1. gaseous CH2FCH2, name: 2-fluoroethyl radical: binary-encounter-Bethe (BEB) theory on Hartree-Fock orbitals with an ωB97M-V threshold (remark: not checked against measurements) total electron-impact ionization cross section at 10 eV 0.0726 Å², total electron-impact ionization cross section at 12 eV 0.237 Å², total electron-impact ionization cross section at 15 eV 0.499 Å², total electron-impact ionization cross section at 20 eV 1.41 Å², total electron-impact ionization cross section at 30 eV 3.27 Å², total electron-impact ionization cross section at 50 eV 5.12 Å²
2. bare (110) face of tungsten, tricarbonyl(trimethylenemethane)ruthenium adsorbed on a full inhibitor layer of ethanol (bound by EtOH → C2H5O* + ½ H2; 6.7 per nm²), less one molecule per cell,, 1.48 nm² cell: r²SCAN+rVV10 (remark: not checked against measurements; it binds more strongly between the inhibitors; the reference layer relaxed to a lower form) molecular adsorption energy (negative if bound) -0.42 eV
3. the reaction Si(CH3)3(OC(CF3)(CHC(CF3)(O)))* → hfac* + Si(CH3)3* on Ru(0001), hfac: hexafluoroacetylacetonate: harmonic transition-state theory on RPBE//rev-vdW-DF2 log10 of the backward rate constant in s⁻¹ (300 °C, per site at unit coverages) 0.1, log10 of the reaction probability per collision from the gas (300 °C) -22.3
4. reaction BN(C(CH3)(NCH(CH3)2))(CH(CH3)2)* → iPr-amd* + B* on Cu(111), iPr-amd: N,N'-diisopropylacetamidinate: optB88-vdW//rev-vdW-DF2 (remark: the same calculation in rev-vdW-DF2 missed its lab check) activation barrier from the adsorbed reactant 2.17 eV
5. an O vacancy near the interface of amorphous HfO2 on amorphous In3GaZn2O8, 2.0 Å into the amorphous HfO2 from interface 1, total charge +1, reaction: H in the O vacancy → the vacancy + H on a nearby anion: HISS + transition-state theory with a kT/h prefactor (remark: one path at one site in one model; the products have a lower arrangement; not checked against measurements) log10 of the zero-point-corrected reverse rate per second (at 125 °C) 8.6, log10 of the zero-point-corrected reverse rate per second (at 400 °C) 10.6
6. interstitial H in amorphous In-Ga-Zn oxide (In:Ga:Zn = 2:2:1), 168-atom sample no. 7: HSE06 (relaxed in HSE06) + transition-state theory with r²SCAN prefactors (remark: a learned potential made the glass; the activation energy is too high, to judge by measurements) activation energy of the defect's diffusivity (charge +1, 100 to 400 °C) 1.18 eV, log10 of the diffusivity's Arrhenius prefactor in cm²/s (charge +1, 100 to 400 °C) -1.4
7. charge-compensated La/Al co-doped polar orthorhombic ZrO$_2$ (Pca2_1) with La on 6.25% and Al on 6.25% of cation sites and vacancies on 3.12% of O sites, stress-free, one quasi-random Zr28La2Al2O62 cell, uniform polarization reversal with the polar and spacer layers swapping roles: HSE06 on r²SCAN+rVV10 geometries (remark: not checked against measurements; the polar phase is strongly distorted; includes an atom's hop to another site) switching barrier 34.5 meV per formula unit
8. NH$_3$ adsorption complex on O-terminated TiN(111), with the O overlayer continuing the N sublattice at 1 ML and one third of its atoms bonded to H, coverage 1.08 per nm², intact: r²SCAN+rVV10 (remark: an idealized termination) shortest hydrogen bond (O-H···N, from the surface's H to the acceptor) 1.57 Å, largest change in N-H bond length on adsorption 0.003 Å
9. low quartz (SiO$_2$), pair made of the oxygen self-interstitial and a hafnium atom occupying a silicon lattice site, charge -1, spin 1/2, about C1 symmetry: HSE06 net spin on all the Hf atoms -0.02 electrons, net spin on all the O atoms 1.03 electrons, net spin on all the Si atoms -0.01 electrons
10. reaction Mo(CO)6* → Mo(CO)5* + CO* on Si-terminated tetragonal MoSi2(112) precovered with 15.7 Si per nm², 1.65 nm² cell: harmonic transition-state theory on rev-vdW-DF2 (remark: this method missed its lab check on clean surfaces' barriers; the barrier may be far too high, as the path may not begin at the reactant's lowest pose; the surface itself rearranges; the layer rearranges into a lower form than its reference; the search may have missed a lower arrangement of the layer; the layer is metastable; the barrier may be far too high, as the top wasn't joined to the reactant; no saddle, as the path falls straight to the products) log10 of the reaction probability per collision from the gas (300 °C) -0.4
11. one Ni atom on free-standing monolayer GaS with one S vacancy in the upper face: r²SCAN+rVV10 (remark: not checked against measurements; a trap on the path costs more to leave; from below, a trap on the path costs more to leave) barrier to pass through the sheet from where it lands (from above) 1.72 eV, barrier to pass through the sheet from where it lands (from below) 0.46 eV
12. reaction CO2* → CO* + O* on Al/Ni-terminated NiAl(110) precovered with 4.3 CO per nm², 0.94 nm² cell: r²SCAN+rVV10//rev-vdW-DF2 (remark: not checked against measurements) reaction energy (each species adsorbed separately) -1.02 eV